Calculated properties

compound  symmetry  method  result
Ag₃Ti  P4/nmm  derived from r2SCAN and from the RPA on the volume (on r2SCAN's orbitals)  shrinkage by the RPA 0.8 %
WMnYNaO₆  P2₁  r²SCAN  density 6.29 g/cm³; energy above competing phases -8 meV/atom; cohesive energy 6.05 eV/atom
lithium calcium borate (LiCaBO₃)  Pbca  HSE06  calculated least direct gap 7.04 eV
AgCuI2  I-42d  the relaxation of a second structure type (r2SCAN)  calculated change of the functional's gap to the α-NaFeO2-type form -1.05 eV; change of volume to the α-NaFeO2-type form -16.5 %